Calculated properties

| Formula | Space group | System | Method | Result |
|---|---|---|---|---|
| GaVSi7O18 | P1, no. 1 | - | HSE06 | calculated band-gap energy (incl. SOC) 4.81 eV |
| Sr15SnW8O40 | P1, no. 1 | - | r²SCAN | calculated band-gap energy (incl. SOC) 2.70 eV |
| Ba4Pb3TiO12 | Im-3m, no. 229 | - | HSE06 | calculated band-gap energy (incl. SOC) 1.55 eV; calculated density 7.93 g/cm³; E_hull (compound itself excluded from the hull) 22 meV per atom |
| Ti8Sn16O47S | Amm2, no. 38 | - | HSE06 | calculated band-gap energy (incl. SOC) 2.60 eV; calculated density 6.08 g/cm³; E_hull (compound itself excluded from the hull) 70 meV per atom |
| Ga7Se10 | I-4, no. 82 | - | HSE06 | calculated band-gap energy (incl. SOC) 0.82 eV |
| LuAu7Sc6O14 | P63/m, no. 176 | - | HSE06 | calculated band-gap energy (incl. SOC) 2.82 eV |
| Ba3SnMo4O16 | C2, no. 5 | - | HSE06 | calculated band-gap energy (incl. SOC) 4.07 eV |
| W9TeO30 | Pmma, no. 51 | - | HSE06 | calculated band-gap energy (incl. SOC) 1.18 eV; calculated density 6.85 g/cm³; E_hull (compound itself excluded from the hull) 24 meV per atom |
| AuInSe2 | I-42m, no. 121 | temperature: 300, carriers: electrons, doping: 19 | r²SCAN | calculated band-gap energy (incl. SOC) 2.32 eV |
| CaIn2P2 | R-3m | - | HSE06+D3 | calculated band-gap energy (incl. SOC) 1.23 eV; E_hull (compound itself excluded from the hull) -49 meV per atom |
| Bi16Ge2Si10O47(O2) | P1, no. 1 | - | HSE06 | calculated band-gap energy (incl. SOC) 4.52 eV; calculated density 6.64 g/cm³; E_hull (compound itself excluded from the hull) 27 meV per atom |
| Ta14W14O76Te | R3, no. 146 | - | HSE06 | calculated band-gap energy (incl. SOC) 2.11 eV |
| Na3Y4AgSe6S2 | P2/m, no. 10 | - | HSE06 | calculated band-gap energy (incl. SOC) 2.31 eV |
| Li2HfCl6 | P-31m, no. 162 | - | HSE06+D3 | calculated band-gap energy (incl. SOC) 5.01 eV; E_hull (compound itself excluded from the hull) 27 meV per atom |
| Mg5Zn21Ga2Se28 | Cm | - | r²SCANh | calculated band-gap energy (incl. SOC) 1.01 eV; calculated density 4.84 g/cm³; E_hull (compound itself excluded from the hull) 51 meV per atom |
| Ti16Ge8O47Te | P1, no. 1 | - | HSEsol | calculated band-gap energy (incl. SOC) 3.27 eV; calculated density 2.66 g/cm³; E_hull (compound itself excluded from the hull) 138 meV per atom |
| PbTi7Sn8F48 | Fm-3m, no. 225 | - | HSE06 | calculated band-gap energy (incl. SOC) 1.71 eV |
| Ag16BiAl7B8Se32 | P-4, no. 81 | - | HSEsol | calculated band-gap energy (incl. SOC) 1.56 eV; calculated density 5.70 g/cm³; E_hull (compound itself excluded from the hull) 34 meV per atom |
| Ba24IrO(BO2)(BO3)7P7 | Cm | - | HSE06 | calculated band-gap energy (incl. SOC) 1.15 eV |
| Mg31Pd2Zr15O64 | Pm, no. 6 | - | HSE06 | calculated band-gap energy (incl. SOC) 2.29 eV |
| Mg6PdTe35O78 | P1 | - | HSE06 | calculated band-gap energy (incl. SOC) 1.94 eV |
| Sr8ZrTi6TeO24 | P1 | - | r²SCANh | calculated band-gap energy (incl. SOC) 2.20 eV; calculated density 5.26 g/cm³; E_hull (compound itself excluded from the hull) 56 meV per atom |
| Hf3Ge2SiO12 | C2/c | - | HSE06 | calculated band-gap energy (incl. SOC) 6.31 eV |
| In23NbSb8S48 | Pm, no. 6 | - | HSEsol | calculated band-gap energy (incl. SOC) 0.83 eV; calculated density 4.75 g/cm³; E_hull (compound itself excluded from the hull) 53 meV per atom |